DFT results

Compound & Space group & System & Theory & Calculated band-gap energy [eV] \\
\hline
MgCd₂HgS₄ & No. 6 & uniaxial strain ε = -1.2% along [001] & HSE06 & 2.1 \\
Li₂TlAsI₆ & No. 148 & uniaxial strain ε = +1% along [0001] & DD-r²SCANH & 3.0 \\
LaIrH₆ & No. 166 & ε_biax = +2.4% in the (112̄0) plane & HISS & 3.8 \\
WAlO₄ & No. 12 & ε_biax = -0.5% in the (010) plane & HSE06 & 2.3 \\
LuSi₂ & No. 141 & - & r²SCAN & 0.0 \\
SnGe₂Si₅ & No. 25 & - & HSE06 & 0.9 \\
NaLiRaSnSe₄ & No. 82 & - & RS-DDH & 3.3 \\
TlGaCl3F3 & P1 & - & HSE06 & 2.4 \\